{"formula": "zinc-blende GaP", "sg": "F-43m", "case": "N on P's site next to S on P's site, charge 0, spin 1/2, about Cs symmetry, nucleus: N with 4 Ga at 2.03 to 2.05 Å, part of the defect, 2.05 Å from the atom with the most spin", "xc": "DFT-HSE06", "remark": "this charge is never the stable one", "principal ¹⁴N hyperfine value (smallest in size) [MHz]": 153, "principal ¹⁴N hyperfine value (middle in size) [MHz]": 153, "principal ¹⁴N hyperfine value (largest in size) [MHz]": 158, "core-polarization part of the isotropic ¹⁴N hyperfine coupling [MHz]": 2.18}
{"formula": "dissociation of adsorbed Al(CH3)BrCl into adsorbed AlBrCl and CH3 on the Al-terminated (110) surface of D0₂₃ ZrAl3", "xc": "harmonic transition-state theory on optB88-vdW//rev-vdW-DF2", "remark": "the same calculation in rev-vdW-DF2 missed its lab check on barriers", "log10 of the forward rate constant in s⁻¹ (200 °C)": 8.5, "log10 of the forward rate constant in s⁻¹ (300 °C)": 9.2, "log10 of the forward rate constant in s⁻¹ (400 °C)": 9.6, "log10 of the backward rate constant in s⁻¹ (300 °C, per site at unit coverages)": 11.4, "log10 of the reaction probability per collision from the gas (300 °C)": 0.0}